DFT results

formula  case  functional  remark  core-level N 1s binding-energy shift (relative to N bonded to 2 C in gaseous triazole) [eV]
a-SiO2 with F coverage of 4.1 nm⁻²  N atom (bonded to 2 C, and to Si of the surface) of intact adsorbed 1,2,4-triazole, coverage 0.69 per nm²  PBEsol ΔSCF on r2SCAN+rVV10 geometries  not checked against measurements; one small patch, and a learned potential made the glass; the surface is metastable, as it has a lower form  1.43